First-principles data

| formula | space group | system | functional | result |
|---|---|---|---|---|
| orthorhombic Mg1 Mn1 Pt2 | #47 | - | DFT (LDA) | D(E) averaged from about 0.4 eV below to about 0.4 eV above EF 0.446 states/eV per atom; largest on-site spin moment 3.562 μ_B |
| LuCu2O4 | I41/a | - | hybrid DFT (HSE06) | D(E) averaged from about 0.4 eV below to about 0.4 eV above EF 0.131 states/eV per atom; spin polarization ratio near the Fermi energy 100 %; largest on-site spin moment 0.480 μ_B |
| monoclinic B1 N2 Sc1 | #10 | - | DFT (LDA) | D(E) averaged from about 0.4 eV below to about 0.4 eV above EF 0.126 states/eV per atom |
| tetragonal Al6 Co1 Pd4 Ru1 | #139 | - | DFT (LDA) | D(E) averaged from about 0.4 eV below to about 0.4 eV above EF 0.323 states/eV per atom |
| tetragonal Pd2Si (dipalladium silicide) | #139 | - | TPSS | D(E) averaged from about 0.4 eV below to about 0.4 eV above EF 0.458 states/eV per atom |
| orthorhombic C2 Ir1 | #71 | lattice parameters set to IrB2 values | hybrid DFT (HSE06) | D(E) averaged from about 0.4 eV below to about 0.4 eV above EF 0.340 states/eV per atom; frequency of the highest optical mode at Γ in the computed cell 1071 1/cm |
| monoclinic Ir7 Ni1 Ta4 | #12 | (001)-plane biaxial strain: +1% | DFT-PBEsol | D(E) averaged from about 0.4 eV below to about 0.4 eV above EF 0.592 states/eV per atom; ΔE vs. the undeformed cell 4.536 meV/atom; average of the two in-plane principal stresses (tension taken as positive) 4.915 GPa |
| trigonal C6 Hf3 Nb1 Ta2 | #164 | - | DFT (LDA) | D(E) averaged from about 0.4 eV below to about 0.4 eV above EF 0.282 states/eV per atom |